Simulation summary

1. Ru (0001), bare, tris(dimethylamino)silane adsorbed on a full inhibitor layer of (dimethylamino)trimethylsilane (bound by SiMe3(NMe2) → SiC5H14N* + ½ H2; 1.9 per nm²), slab cell with a surface area of 1.57 nm²: rev-vdW-DF2//r²SCAN+rVV10 (remark: not checked against measurements) molecular ΔE_ads (negative for binding) -0.51 eV
2. non-crystalline SiO2 with 4.1 surface OH groups per square nanometer, RuO4 adsorbed on a full inhibitor layer of 1,2,4-triazole (bound by triazole + OH* → C2H2N3* + H2O; 3.4 per nm²), less one molecule per cell,, slab cell with a surface area of 1.45 nm²: HSE06-D3(BJ)//r²SCAN+rVV10 (remark: not checked against measurements; one patch of a glass that a learned potential made; the slab has a lower form) molecular ΔE_ads (negative for binding) -0.55 eV
3. amorphous Si3N4 with 4.3 NH2 and 4.3 NH per 100 Å² of surface, acetic acid adsorbed, slab cell with a surface area of 1.16 nm²: ωB97M-V//r²SCAN+rVV10 (remark: not checked against measurements; one patch of a glass that a learned potential made; the slab has a lower form) molecular ΔE_ads (negative for binding) -0.95 eV
4. bare W(110), dimethylbis(methylcyclopentadienyl)hafnium adsorbed, 1.13 nm² cell: r²SCAN+rVV10 (remark: crowded by its periodic images; the adsorbed molecule has a nearly broken bond) molecular ΔE_ads (negative for binding) -2.78 eV
5. non-crystalline Al2O3 with 7.2 surface OH groups per square nanometer, H2 adsorbed on a full inhibitor layer of ethanol (bound by EtOH + OH* → C2H5O* + H2O; 5.4 per nm²), slab cell with a surface area of 1.11 nm²: ωB97M-V//r²SCAN+rVV10 (remark: r2SCAN+rVV10 missed its lab check on layers' densities and losses; one patch of a glass that a learned potential made; the reference surface relaxed to a lower form; the slab has a lower form) molecular ΔE_ads (negative for binding) -0.11 eV
6. TiN(111) terminated by a full O overlayer where the next N plane would sit, with one H per three O, dicarbonyl(methylcyclopentadienyl)(nitrosyl)molybdenum adsorbed, slab cell with a surface area of 0.93 nm²: rev-vdW-DF2//r²SCAN+rVV10 (remark: not checked against measurements) molecular ΔE_ads (negative for binding) -0.80 eV